1. GaN, $\mathrm{Fe_{Ga}}$–$\mathrm{Sc_{Ga}}$ pair, charge 0, spin 5/2, about C1 symmetry, nucleus: Sc with 4 N at 2.05 to 2.07 Å, part of the defect, 3.21 Å from the atom with the most spin: r²SCAN on HSE06 geometries (remark: transition-metal guests' couplings missed their lab check) scandium-45 isotropic hyperfine constant 4.83 MHz, ⁴⁵Sc dipolar hyperfine coupling constant T (A$_∥$ = a$_{iso}$ + 2T) -0.57 MHz